Calculated properties

We ran transition-state theory on optB88-vdW//r2SCAN+rVV10 on the reaction [CH3O]* + Ru(PhEt)(Et-chd) → [CH3O]Ru(PhEt)* + Et-chd (Ru(PhEt)(Et-chd) = (1-ethyl-1,4-cyclohexadiene)(ethylbenzene)ruthenium) at a full inhibitor layer of trimethoxy(propyl)silane (bound by Si(nPr)(OMe)3 → SiC5H13O2* + CH3O*; 1.7 per nm²), less one molecule per cell, on bare (100) face of TiN (1.78 nm² surface unit cell, gas-phase pressure of 10 Pa) (remark: not checked against measurements; a spectator ligand has slipped on or left its metal; from a constrained structure, not a true saddle; the separated products may be too high; with estimated vibrations) and found that its log10 of the site-normalised net rate (s⁻¹) at 350 °C, parallel reactions not considered is -13.9. When the reaction MoOF4 → MoF4* + O* at a full inhibitor layer of butanethiol (bound by BuSH → C4H9S* + ½ H2; 6.1 per nm²) on clean W(110) (1.48 nm² surface unit cell, gas-phase pressure of 10 Pa) is calculated with transition-state theory on rev-vdW-DF2//r2SCAN+rVV10 (remark: not checked against measurements; from a constrained structure, not a true saddle; the adsorbed precursor is ionized, so this holds only at about one per cell; the inhibitors move aside, over an unknown barrier; the top may be a constrained point on the way into the layer; with estimated vibrations), the log10 of the forward rate constant from the adsorbed state (s⁻¹) at 400 °C is -3.6. We ran r2SCAN+rVV10 on the reaction O-H* + Hf(NMe2)4 → O-Hf(NMe2)3* + HNMe2 (Hf(NMe2)4 = tetrakis(dimethylamido)hafnium) at a full inhibitor layer of butylphosphonic acid (bound by BuPO3H2 + OH* → PC4H10O3* + H2O; 3.4 per nm²), less one molecule per cell, on amorphous MoO3 with 4.1 OH per nm² (a model of molybdenum's native oxide) (1.46 nm² cell) (remark: not checked against measurements; a structure isn't fully relaxed; its electronic state is in doubt; one patch of a glass that a learned potential made; the reference layer relaxed to a lower form) and found that its reaction energy with the products still adsorbed, referenced to the separated reactants is -2.31 eV. We ran transition-state theory on r2SCAN+rVV10 on the reaction O-H* + Ir(MeCp)(chd) → O-Ir(MeCp)(chd·H)* (Ir(MeCp)(chd) = (1,3-cyclohexadiene)(methylcyclopentadienyl)iridium) at a full inhibitor layer of (dimethylamino)trimethylsilane (bound by SiMe3(NMe2) + H* → SiC3H9* + C2H7N; 2.8 per nm²) on amorphous SiO2 with 4.1×10¹⁴ OH/cm² (1.45 nm² surface unit cell, gas-phase pressure of 10 Pa) (remark: not checked against measurements; from a constrained structure, not a true saddle; one patch of a glass that a learned potential made; the slab has a lower form; with estimated vibrations) and found that its log10(A / s⁻¹) for the reaction from the adsorbed state at 250 °C is 12.7 and its log10 of the forward rate constant from the adsorbed state (s⁻¹) at 250 °C is -39.7. We ran transition-state theory on r2SCAN+rVV10 on Co(CO)3(NO) adsorbed on a full inhibitor layer of butanethiol (bound by BuSH → C4H9S* + ½ H2; 6.1 per nm²) on clean Cu(111) (1.48 nm² surface unit cell, gas-phase pressure of 10 Pa) (remark: not checked against measurements; with estimated vibrations) and found that its base-10 logarithm of the equilibrium fractional coverage of the intact adsorbate at 250 °C, without reactions is -10.6. When the reaction MoO2(acac)* + H2 → MoHO2* + Hacac on hydroxylated monoclinic ZrO2(-111), with 4.5 bridging OH per nm², carrying the product of O-H* + MoO2(acac)2 → O-MoO2(acac)* + Hacac (1.33 nm² surface unit cell, gas-phase pressure of 10 Pa) is calculated with transition-state theory on r2SCAN+rVV10 (remark: not checked against measurements), the log10 of the site-normalised net rate (s⁻¹) at 150 °C, parallel reactions not considered is -13.7, the log10 of the site-normalised net rate (s⁻¹) at 250 °C, parallel reactions not considered is -10.5, the log10 of the site-normalised net rate (s⁻¹) at 350 °C, parallel reactions not considered is -8.4 and the log10 of the site-normalised net rate (s⁻¹) at 450 °C, parallel reactions not considered is -6.8. We ran rev-vdW-DF2//r2SCAN+rVV10 on the reaction Si-H* + Ru(dmbd)(CO)3 → Si-Ru(CO)3(dmbd·H)* (Ru(dmbd)(CO)3 = tricarbonyl(2,3-dimethylbutadiene)ruthenium) on β-Si3N4(0001) with 6.0 Si-H and 6.0 NH per nm² (1.50 nm² cell) (remark: not checked against measurements) and found that its reaction energy with the products still adsorbed, referenced to the separated reactants is 0.74 eV. We ran rev-vdW-DF2//r2SCAN+rVV10 on the reaction O-H* + Si3H8 → O-SiH(SiH3)2* + H2 on amorphous Al2O3 with 7.2×10¹⁴ OH/cm² (cell footprint 1.11 nm²) (remark: r2SCAN+rVV10 missed its lab check on barriers; a higher saddle may lie on the way; an unconfirmed saddle; one patch of a glass that a learned potential made; other bonds change too; the slab has a lower form) and found that its apparent barrier (transition state vs. separated reactants) is 0.43 eV. We ran transition-state theory on ωB97M-V//r2SCAN+rVV10 on methoxo(methyl)bis(methylcyclopentadienyl)hafnium adsorbed on a full inhibitor layer of ethanol (bound by EtOH + OH* → C2H5O* + H2O; 5.9 per nm²), less one molecule per cell, on amorphous HfO2 with 6.7×10¹⁴ OH/cm² (1.19 nm² surface unit cell, gas-phase pressure of 10 Pa) (remark: not checked against measurements; one patch of a glass that a learned potential made; with estimated vibrations) and found that its base-10 logarithm of the equilibrium fractional coverage of the intact adsorbate at 250 °C, without reactions is -5.1. When the reaction Si-H* + Mo(NtBu)2(NMe2)2 → Si-(Mo(NtBu)2(NMe2)2·H)* (Mo(NtBu)2(NMe2)2 = bis(tert-butylimido)bis(dimethylamido)molybdenum) on H-terminated Si(100)-(2×1), one H per surface dimer atom (2.36 nm² surface unit cell, gas-phase pressure of 10 Pa) is calculated with transition-state theory on HSE06-D3(BJ)//r2SCAN+rVV10 (remark: r2SCAN+rVV10 missed its lab check on sticking probabilities; the product can fall back, so it assumes a further step that takes 1 s; with estimated vibrations), the log10 of the site-normalised net rate (s⁻¹) at 150 °C, parallel reactions not considered is -6.6, the log10 of the site-normalised net rate (s⁻¹) at 250 °C, parallel reactions not considered is -6.8, the log10 of the site-normalised net rate (s⁻¹) at 350 °C, parallel reactions not considered is -8.2 and the log10 of the site-normalised net rate (s⁻¹) at 450 °C, parallel reactions not considered is -9.1. We ran transition-state theory on ωB97M-V//r2SCAN+rVV10 on the reaction Ge-H* + Si3H8 → Ge-SiH(SiH3)2* + H2 on H-terminated Si0.5Ge0.5(100)-(2×1) (one H per dimer atom) (1.22 nm² surface unit cell, gas-phase pressure of 10 Pa) (remark: r2SCAN+rVV10 missed its lab check on sticking probabilities; one random arrangement of the alloy) and found that its log10 of the site-normalised net rate (s⁻¹) at 150 °C, parallel reactions not considered is -19.9, its log10 of the site-normalised net rate (s⁻¹) at 250 °C, parallel reactions not considered is -16.2, its log10 of the site-normalised net rate (s⁻¹) at 350 °C, parallel reactions not considered is -13.6 and its log10 of the site-normalised net rate (s⁻¹) at 450 °C, parallel reactions not considered is -11.7. We ran r2SCAN+rVV10 on the reaction MoOF3* + H2 → MoHOF2* + HF on wurtzite CoO(0001) with 5.7 bridging OH per nm² (a model of cobalt's native oxide), carrying the product of MoOF4 → MoOF3* + F* (cell footprint 1.40 nm²) (remark: the precursor's own reaction is doubtful; the saddle covers only part of the step) and found that its H–F separation at the saddle point for the bond that forms is 1.92 Å, its Mo–H separation at the saddle point for the bond that forms is 2.30 Å, its transition-state distance of the cleaved H-H bond is 0.76 Å, its Co–F separation at the saddle point for the bond that breaks is 1.93 Å, its Mo–F separation at the saddle point for the bond that breaks is 2.80 Å and its lower bound on the magnitude of the imaginary vibrational frequency at the transition state is 141 1/cm. We ran transition-state theory on HSE06-D3(BJ)//r2SCAN+rVV10 on MoCl5 adsorbed on a full inhibitor layer of butanethiol (bound by BuSH + OH* → C4H9S* + H2O; 5.8 per nm²), less one molecule per cell, on hydroxylated (0001) surface of hexagonal La2O3 with 10.0 OH groups per nm² (1.20 nm² surface unit cell, gas-phase pressure of 10 Pa) (remark: not checked against measurements; its electronic state is in doubt; the slab has a lower form; the surface has many forms, and lower ones may exist; with estimated vibrations) and found that its base-10 logarithm of the equilibrium fractional coverage of the intact adsorbate at 400 °C, without reactions is -7.8. When the reaction C8H17S* + H2 → OctSH + H* at a full inhibitor layer of 1-octanethiol (bound by OctSH → C8H17S* + ½ H2; 5.7 per nm²) on bare Ru(0001) (1.57 nm² cell, gas at 10 Pa) is calculated with transition-state theory on r2SCAN+rVV10 (remark: this method missed its lab check on layers' densities and losses; a lower path may exist; the loss may only thin the layer), the log10 of the site-normalised net rate (s⁻¹) at 150 °C, parallel reactions not considered is -23.8, the log10 of the site-normalised net rate (s⁻¹) at 250 °C, parallel reactions not considered is -17.0, the log10 of the site-normalised net rate (s⁻¹) at 350 °C, parallel reactions not considered is -12.8 and the log10 of the site-normalised net rate (s⁻¹) at 450 °C, parallel reactions not considered is -9.7. We ran r2SCAN+rVV10 on the reaction Ru(tmm)(CO)3 → C7H5O3Ru* + H* (by C-H scission; Ru(tmm)(CO)3 = tricarbonyl(trimethylenemethane)ruthenium) at a full inhibitor layer of trimethoxy(propyl)silane (bound by Si(nPr)(OMe)3 → SiC6H15O3* + ½ H2; 1.4 per nm²), less one molecule per cell, on clean Co(0001) (cell footprint 1.47 nm²) (remark: other bonds change too) and found that its transition-state Bader charge of the reacting Co atom is 0.06 e and its transition-state Bader charge of the reacting C atom is -0.41 e. When tetrakis(dimethylamido)hafnium adsorbed on a full inhibitor layer of (dimethylamino)trimethylsilane (bound by SiMe3(NMe2) → SiC5H14N* + ½ H2; 1.9 per nm²), less one molecule per cell, on bare cubic TaN(100), distorted (1.54 nm² surface unit cell, gas-phase pressure of 10 Pa) is calculated with transition-state theory on r2SCAN+rVV10 (remark: not checked against measurements; the ideal slab's distortion is peculiar to this cell; with estimated vibrations), the base-10 logarithm of the equilibrium fractional coverage of the intact adsorbate at 250 °C, without reactions is -5.2. We ran rev-vdW-DF2//r2SCAN+rVV10 on tricarbonyl(trimethylenemethane)ruthenium adsorbed on a full inhibitor layer of 3-hexyne (bound by hexyne + H* → C6H11*; 2.7 per nm²) on amorphous WO3, OH coverage 4.1 nm⁻² (native WOx model) (cell footprint 1.46 nm²) (remark: not checked against measurements; one patch of a glass that a learned potential made) and found that its molecular adsorption energy, E(surface + molecule) − E(surface) − E(molecule) is -0.58 eV. We ran transition-state theory on r2SCAN+rVV10 (no better than guessing on published processes) on the initial uptake of Mo(CO)6 with no inhibitor on bare WC(0001), ending in W versus amorphous SiO2 with 4.1 OH per nm² (precursor at 10 Pa) (remark: this method missed its lab check on sticking probabilities; first steps on ideal surfaces, not a film's selectivity; one patch of a glass that a learned potential made; the slab has a lower form; this approach missed its lab check on selectivity; uptake on WC(0001) may be too high) and found that its log10 of the uptake rate ratio, WC(0001) versus SiO2, 150 °C is 9.9, its log10 of the uptake rate ratio, WC(0001) versus SiO2, 250 °C is 8.8 and its log10 of the uptake rate ratio, WC(0001) versus SiO2, 350 °C is 8.1. We ran transition-state theory on rev-vdW-DF2//r2SCAN+rVV10 on the reaction HfCl4 → HfCl3* + Cl* at a full inhibitor layer of butanethiol (bound by BuSH → C4H9S* + H*; 3.6 per nm²) on adsorbate-free (111) surface of CoSi2 whose outermost trilayer is Si-Co-Si (1.10 nm² surface unit cell, gas-phase pressure of 10 Pa) (remark: not checked against measurements; an unconfirmed saddle; with estimated vibrations) and found that its log10 of the forward rate constant from the adsorbed state (s⁻¹) at 250 °C is 7.1. When the reaction [C4H9S]* + Ru(EtCp)2 → EtCp* + [C4H9S]Ru(EtCp) (Ru(EtCp)2 = bis(ethylcyclopentadienyl)ruthenium) at a full inhibitor layer of butanethiol (bound by BuSH → C4H9S* + ½ H2; 5.0 per nm²) on (2×1) oxygen-covered Mo(110) surface (½ ML in threefold sites) (1.82 nm² surface unit cell, gas-phase pressure of 10 Pa) is calculated with transition-state theory on r2SCAN+rVV10 (remark: not checked against measurements; no saddle was found; the products lie above the transition state; with estimated vibrations), the log10 γ (γ = reaction probability per collision) at 250 °C is -33.9.